Simulation summary

## Y2IrAl4Ge2 (I4/mmm)
r²SCAN results
resistivity × MFP, worst axis: 87.3 ×10⁻¹⁶ Ω m²

## NbCr$_2$Pt$_8$ (Immm, #71)
r²SCAN results
resistivity × MFP, worst axis: 37.5 ×10⁻¹⁶ Ω m²

## Cu$_3$Ta$_{14}$S$_{24}$ (P1, #1)
r²SCAN results
resistivity × MFP, worst axis: 88.2 ×10⁻¹⁶ Ω m²

## PdPt$_3$In (Pnma, #62)
r²SCAN results
resistivity × MFP, worst axis: 20.3 ×10⁻¹⁶ Ω m²

## Sr$_3$CuGa$_2$ (Pnma, #62)
r²SCAN results
resistivity × MFP, worst axis: 89.0 ×10⁻¹⁶ Ω m²

## Li2Cd5O5 (C2/m)
r²SCAN results
resistivity × MFP, worst axis: 243 ×10⁻¹⁶ Ω m²

## Ba2Al4Ge3Si (P-4m2)
r²SCAN results
resistivity × MFP, worst axis: 103 ×10⁻¹⁶ Ω m²

## Mg$_2$Pt$_5$Ga (Pbam, #55)
r²SCAN results
resistivity × MFP, worst axis: 19.0 ×10⁻¹⁶ Ω m²

## Mg$_2$NiSn (P6$_3$/mmc, #194)
r²SCAN results
resistivity × MFP, worst axis: 37.0 ×10⁻¹⁶ Ω m²

## LaRh2Sb (Pnma)
r²SCAN results
resistivity × MFP, worst axis: 48.0 ×10⁻¹⁶ Ω m²

## Ba$_3$BiPd$_2$O$_9$ (C2/c, #15)
r²SCAN results
resistivity × MFP, worst axis: 66.2 ×10⁻¹⁶ Ω m²

## YNi$_3$Ga$_2$ (P6/mmm, #191)
r²SCAN results
resistivity × MFP, worst axis: 41.6 ×10⁻¹⁶ Ω m²

## CaZn$_3$Al$_4$ (P4/mmm, #123)
r²SCAN results
resistivity × MFP, worst axis: 28.3 ×10⁻¹⁶ Ω m²

## Ta$_6$CrRu (I4/mmm, #139)
r²SCAN results
resistivity × MFP, worst axis: 16.4 ×10⁻¹⁶ Ω m²

## Sc4InN3 (P63/mmc)
r²SCAN results
resistivity × MFP, worst axis: 263 ×10⁻¹⁶ Ω m²

## La$_2$ScPd$_4$Sn$_3$ (P$\bar{4}$m2, #115)
r²SCAN results
resistivity × MFP, worst axis: 48.4 ×10⁻¹⁶ Ω m²